First-principles data

DFT (r2SCAN) predicts that a neutral gold-site vacancy in Au4Zn3In in P4/mmm, No. 123 (32-atom cell) has a DOS within ~0.4 eV of E_F of 0.268 states/eV per atom.
HSEsol predicts that titanium-site potassium in Ti2C in I4_1/amd, No. 141 (1 in 16) has a DOS within ~0.4 eV of E_F of 0.404 states/eV per atom.